Simulation summary

Q: What does r2SCAN give for Au6 Bi1 Zn1 (P4/mmm)?
A: The interband ε2 (0.5 eV) is 120, the interband ε2 (0.75 eV) is 69, the interband ε2 (1 eV) is 40, the interband ε2 (1.25 eV) is 36, the interband ε2 (1.5 eV) is 27 and the interband ε2 (2 eV) is 15.

Task: estimate the r2SCAN+rVV10 result for C7H6BNO3 (P21/c).
Answer: energy above hull 315 meV/atom, cohesive energy 5.28 eV/atom and density 1.61 g/cm³

Task: estimate the r2SCAN result for Bi1 O4 P1 (I41/amd).
Answer: mean Bader charge (Bi) 2.19 e, mean Bader charge (P) 3.86 e and mean Bader charge (O) -1.51 e

Task: estimate the r2SCAN+rVV10 shifted to the HSE06 gap result for Al2 Am1 Se4 (Cccm).
Answer: refractive index at long wavelengths 2.39, electronic permittivity 5.70, refractive index at 589 nm 2.55, birefringence at long wavelengths 0.050, birefringence at 589 nm 0.060 and onset of direct absorption at 1 per μm 2.39 eV

Task: estimate the r2SCAN result for ferroelectric Sn2P2S6.
Answer: electrons per atom (filled shells, Sn 5s) 1.9, band centre from the valence band top (filled shells, Sn 5s) -4.87 eV, electrons per atom (filled shells, Sn 5p) 1.6, electrons per atom (filled shells, P 3p) 2.9, electrons per atom (filled shells, S 3p) 4.5 and band centre from the valence band top (filled shells, S 3p) -2.57 eV

Q: What does r2SCAN give for Ge2 In3 La2 (C2/m)?
A: The states at the Fermi level is 0.37 per eV per atom.

Task: estimate the r2SCAN result for BaMg2In2 (P4/nmm).
Answer: mean Bader charge (Ba) 1.20 e, mean Bader charge (Mg) 1.25 e and mean Bader charge (In) -1.85 e

Task: estimate the r2SCAN result for B1 F5 Sr1 (C2/c).
Answer: computed band gap 6.84 eV

Q: What does r2SCAN+rVV10 give for Ge1 Mg1 Rb2 Te4 (I-42m)?
A: The nearest neighbours (Ge–Te) is 2.61 Å, the nearest neighbours (Mg–Te) is 2.83 Å and the nearest neighbours (Rb–Rb) is 3.59 Å.

Q: What does HSE06 give for As2 Mg1 Pb1 Zn1 (P3m1)?
A: The computed least direct gap is 0.49 eV and the computed band gap with spin-orbit coupling is 0.00 eV.

Task: estimate the r2SCAN result for YPdPtAl (P-6m2).
Answer: electrons per atom (filled shells, Y 4d) 2.0, band centre from the Fermi level (filled shells, Y 4d) -2.75 eV, electrons per atom (filled shells, Pd 4d) 9.3, band centre from the Fermi level (filled shells, Pd 4d) -3.44 eV, electrons per atom (filled shells, Pt 5d) 9.0 and band centre from the Fermi level (filled shells, Pt 5d) -3.65 eV

Task: estimate the r2SCAN result for Mg8Ga2Al (Immm).
Answer: formation energy -0.06 eV/atom

Q: What does r2SCAN+rVV10 give for Hg2 Mg1 Se3 (Imm2)?
A: The electron density of states mass is 0.068 m_e, the effective density of conduction states at 300 K is 4.5e+17 per cm³, the distance to the next conduction band is 3.01 eV, the hole mass is 0.60 m_e, the hole density of states mass is 1.0 m_e and the effective density of valence states at 300 K is 2.7e+19 per cm³.

Q: What does HSE06 give for NaAg2ICl8 (P2/m)?
A: The sizes of the largest moments within atomic spheres (Ag) is 0.41 μB and the sizes of the largest moments within atomic spheres (Cl) is 0.26 μB.

Q: What does r2SCAN give for Co3 Ni1 V12 (Pmmm)?
A: The interband ε2 (3 eV) is 18 and the interband ε2 (5 eV) is 10.

Q: What does r2SCAN give for Ag2ZnIn2 (C2/c)?
A: The mean Bader basin volume (Ag) is 19.7 Å³, the mean Bader basin volume (Zn) is 16.1 Å³ and the mean Bader basin volume (In) is 21.6 Å³.

Q: What does r2SCAN give for Nb1 Ru5 Sc2 Si2 (P4/mbm) (remark: metallic, and in good metals electrons carry most of the heat)?
A: The bulk over shear modulus is 1.99, the longitudinal sound speed is 6.60 km/s, the transverse sound speed is 3.62 km/s, the mean sound speed is 4.04 km/s, the Debye temperature is 485 K and the minimum lattice thermal conductivity is 1.3 W/(m K).

Q: What does r2SCAN give for Ir1 O6 Ra3 (C2/m)?
A: The largest spin moment within a sphere is 1.19 μB.

Q: What does r2SCAN+rVV10 give for C9H7NOS2 (P21/c)?
A: The quadrupole coupling size (N) is 3.32 MHz and the highest NQR line (N) is 2.61 MHz.

Task: estimate the r2SCAN result for Sr4Cu2Au5 (P2/m).
Answer: nearest neighbours (Cu–Cu) 2.37 Å, nearest neighbours (Cu–Au) 2.56 Å, nearest neighbours (Au–Au) 2.81 Å and nearest neighbours (Sr–Au) 3.16 Å

Q: What does r2SCAN+rVV10 give for CsLa2AgS4 (Cmcm)?
A: The mean Bader basin volume (Cs) is 35.3 Å³, the mean Bader basin volume (Ag) is 20.3 Å³, the mean Bader basin volume (La) is 21.6 Å³ and the mean Bader basin volume (S) is 31.5 Å³.

Q: What does r2SCAN+rVV10 give for BiSb2Te3 (P-3m1)?
A: The elastic constant (C11) is 77.9 GPa, the elastic constant (C12) is 20.8 GPa, the elastic constant (C13) is 21.6 GPa, the elastic constant (C33) is 34.2 GPa, the elastic constant (C44) is 25.5 GPa and the elastic constant (C14) is 13.7 GPa.

Task: estimate the r2SCAN result for Pt2 Sr1 Zr2 (I4/mmm).
Answer: interband ε2 (3 eV) 8.2 and interband ε2 (5 eV) 11

Q: What does r2SCAN give for ordered Sr0.5Ca0.5Zn2 (Imm2)?
A: The volume is 22.0 Å³/atom.